DFT results

When GeP₄Sr₄ [P4̄3n] is calculated with r2SCAN+rVV10, the max. Brillouin FOM (n⁷p²/ρv) is 202 10⁻⁹ m² s/kg, the orientation-averaged dn/dp is 8.25 10⁻³ per GPa, the maximum stress-optic coefficient is 5 per TPa and the maximum acousto-optical figure of merit n⁶p²/(ρv³) for longitudinal sound waves is 2.88 10⁻¹⁵ s³/kg.

When Ba₂H₆Ru [Fm3̄m] is calculated with r2SCAN+rVV10, the max. Brillouin FOM (n⁷p²/ρv) is 158.2 10⁻⁹ m² s/kg, the orientation-averaged dn/dp is 11.28 10⁻³ per GPa, the maximum stress-optic coefficient is 11.9 per TPa and the maximum acousto-optical figure of merit n⁶p²/(ρv³) for longitudinal sound waves is 9.49 10⁻¹⁵ s³/kg.

When Ga₃I₁₂LiNa₂ [P2₁/c] is calculated with r2SCAN+rVV10, the max. Brillouin FOM (n⁷p²/ρv) is 964.3 10⁻⁹ m² s/kg, the orientation-averaged dn/dp is 98.08 10⁻³ per GPa, the maximum stress-optic coefficient is 56.65 per TPa and the maximum acousto-optical figure of merit n⁶p²/(ρv³) for longitudinal sound waves is 305.5 10⁻¹⁵ s³/kg.

We ran r2SCAN+rVV10 on KPdIO6 [P312] and found that its max. Brillouin FOM (n⁷p²/ρv) is 235 10⁻⁹ m² s/kg, its orientation-averaged dn/dp is 7.90 10⁻³ per GPa, its maximum stress-optic coefficient is 22.88 per TPa and its maximum acousto-optical figure of merit n⁶p²/(ρv³) for longitudinal sound waves is 10.78 10⁻¹⁵ s³/kg.

We ran r2SCAN+rVV10 on H₃Na₃SSe₂ [Cm] and found that its max. Brillouin FOM (n⁷p²/ρv) is 495.3 10⁻⁹ m² s/kg, its orientation-averaged dn/dp is 22.72 10⁻³ per GPa, its maximum stress-optic coefficient is 100.4 per TPa and its maximum acousto-optical figure of merit n⁶p²/(ρv³) for longitudinal sound waves is 23.59 10⁻¹⁵ s³/kg.

We ran r2SCAN+rVV10 on P₄Rb₂SiZn₃ [C222] and found that its max. Brillouin FOM (n⁷p²/ρv) is 859 10⁻⁹ m² s/kg, its orientation-averaged dn/dp is 13.41 10⁻³ per GPa, its maximum stress-optic coefficient is 39.67 per TPa and its maximum acousto-optical figure of merit n⁶p²/(ρv³) for longitudinal sound waves is 23.9 10⁻¹⁵ s³/kg.

When K2SnGeH6 [P21/m] is calculated with r2SCAN+rVV10, the max. Brillouin FOM (n⁷p²/ρv) is 2024 10⁻⁹ m² s/kg, the orientation-averaged dn/dp is 68.93 10⁻³ per GPa, the maximum stress-optic coefficient is 36.4 per TPa and the maximum acousto-optical figure of merit n⁶p²/(ρv³) for longitudinal sound waves is 129.94 10⁻¹⁵ s³/kg.